Calculations on FeCo6Pt in C2/m with r2SCAN + spin-orbit coupling yield a mL(Fe) with the spin axis along [1 0 0.92] of 0.059 μ_B, a mL(Pt) with the spin axis along [1 0 0.92] of 0.114 μ_B, a mL(Fe) with the spin axis along [−0.54 0 1] of 0.054 μ_B and a mL(Pt) with the spin axis along [−0.54 0 1] of 0.108 μ_B.
With r2SCAN + spin-orbit coupling, we obtain for FePd2Au in P4/mmm a Fe orbital moment for magnetization along the b axis of 0.053 μ_B, a Pd orbital moment for magnetization along the b axis of 0.028 μ_B and an orbital moment per Fe atom (M ∥ a) of 0.044 μ_B.
Calculations on Pd₂NiMn in P4/mmm, No. 123 with r2SCAN + spin-orbit coupling yield an orbital moment per Mn atom (M ∥ c) of 0.013 μ_B, an orbital moment per Pd atom (M ∥ c) of 0.024 μ_B, an orbital moment per Mn atom (M ∥ a) of 0.009 μ_B and an orbital moment per Pd atom (M ∥ a) of 0.021 μ_B.
Calculations on FeTaHf in I4mm, No. 107 with r2SCAN + spin-orbit coupling yield an orbital moment per Hf atom (M ∥ c) of -0.021 μ_B, a Hf orbital moment for magnetization along [110] of -0.024 μ_B and a Ta orbital moment for magnetization along [110] of -0.024 μ_B.